First-principles data

Compound; Symmetry; Method; Total magnetic moment per atom [μB/atom]
NaAuCO3; No. 62; DFT-r2SCAN; 0.00
Cs3Sb7; R3c; r2SCAN+rVV10; 0.00